compound; symmetry; case; theory; remark; result
monoclinic Ag2PS3; P2_1/c, no. 14; -; r2SCAN+rVV10; -; "shear modulus μ 13 GPa; tensile modulus 36 GPa"
(001)-oriented orthorhombic Al5Ge5V2 surface; Cmcm, no. 63; -; r2SCAN meta-GGA; -; ΔE_ads of undissociated NH3 at the r²SCAN level -0.98 eV
Hf2TaSi2; P4/mbm; -; r2SCAN meta-GGA; -; "density 11.56 g/cm³; decomposition energy ΔE_d (compound minus competing phases) -28 meV per atom; cohesive energy E_c 6.86 eV atom⁻¹; N(E_F) 0.31 per eV per atom"
ZrO2; Pca21; interstitial Ni; r2SCAN, against HSE06's band edges; -; "defect donor level below the conduction band edge 1.70 eV; energy of the defect's acceptor level (E_VBM = 0) 4.60 eV; deepest defect energy level (above the VBM or below the CBM, whichever is closer) 2.49 eV"
(331)-oriented orthorhombic Ca2Ga3 surface; Fdd2, no. 43; -; r2SCAN meta-GGA; on the second side of (331), next to Ca and Ga; adsorption energy ΔE_ads of H2 dissociated into neighboring fragments, calculated with r2SCAN -1.21 eV
NiRhP; P4/nmm; -; r2SCAN meta-GGA; -; ΔE_f -0.71 eV atom⁻¹
rhombohedral BaO2Tl2; R-3m, no. 166; -; r2SCAN+U+rVV10; -; cell volume per atom 22.2 Å3/atom
Mg2Ni3Si; R-3m; (11-23) surface, no spin; r2SCAN+rVV10; -; work function Φ 4.30 eV